Computed values

Q: What does DFT-PBE give for RuNi2Cu2 (C2/m)?
A: The density of electronic states g(E) within roughly 0.2 eV on either side of the Fermi level is 1.032 states/eV per atom, the spin polarization around the Fermi energy is -24.60 % and the maximum spin magnetic moment on a single atom is 1.053 μ_B.

Task: estimate the r2SCAN+D3(BJ) result for InB2N2As (P3m1).
Answer: density of electronic states g(E) within roughly 0.2 eV on either side of the Fermi level 0.122 states/eV per atom